Calculated properties

1. fergusonite LuNbO4 [#15]: DD-RSH-CAM calculated bandgap energy 6.4 eV
2. Fe2Co2Al3Si [#99], (2,2) superlattice: PBEsol calculated density 6.358 g/cc, avg. NN distance rNN 2.401 Å, unit-cell edge length a 2.802 Å, unit cell dimension c 11.26 Å, average distance from Fe to its 8 nearest neighbors 2.425 Å, average distance from Co to its 8 nearest neighbors 2.438 Å
3. ordered CuCNSe0.5S0.5 [#6], (3,3) superlattice: r²SCAN heat of formation 0.2 eV/atom
4. ordered CaSi0.5Ge0.5O3 [#225], (1,1) superlattice: SCAN V/N 10 A^3/atom